Simulation summary

delafossite CuRhO2 (R-3m), O-site C (CO)
functional: DD-RSH-CAM
remark: further charges may be stable
transition level above valence band (0/-1): 1.08 eV
transition level below conduction band (0/-1): 1.51 eV
transition level above valence band (-1/-2): 1.93 eV
transition level below conduction band (-1/-2): 0.66 eV

scheelite hafnium germanate
functional: r²SCAN
energy above hull: 0.0 meV/atom
cohesive energy: 6.43 eV/atom
density: 8.44 g/cm³
formation energy with spin-orbit coupling: -2.824 eV/atom

Li4SeO5 (C2/c), Li self-interstitial (Li_i)
functional: r²SCAN with HSE06 band edges
remark: further charges may be stable
emission width at 300 K (hole capture at charge 0): 0.91 eV

Mg2HgZn2Se5 (I-4m2), neutral vacant Mg site (VMg), Mg-rich chemical potentials
functional: r²SCAN+rVV10
formation energy: 5.24 eV